Si at the Σ13 (431)[-111] symmetric tilt grain boundary in fcc Cu, substituting on the most compressed Cu site, one solute atom per 0.98 nm²; DFT (r2SCAN) (remark: this method missed its lab check); segregation energy from substitutional solution in bulk copper (negative when the solute is bound): -0.05 eV